Computed values

MoTiSe2Te2 (space group C2/m) by LDA (remark: doubtful: it includes the strain energy of another functional's geometry) -> formation energy -0.58 eV per atom
ZrTiCN (space group P4/mmm) by optB88-vdW -> volume 11.4 Å³ per atom
Cd3Ti9CN2 (space group P-3m1) by MACE-MPA-0 (machine-learned potential) -> lowest optical phonon at the zone centre (negative if imaginary) 87.88 cm⁻¹
Zn-Y-Pd compound ZnY2Pd3 (space group P4/mmm), +2% equibiaxial strain in (001) by HSE -> calculated band gap 0.00 eV